DFT results

Task: estimate the r2SCAN meta-GGA result for HfNi4Rh (space group F-43m).
Answer: CIE L* 82, a* value -2, CIE b* 3 and CIELAB chroma 3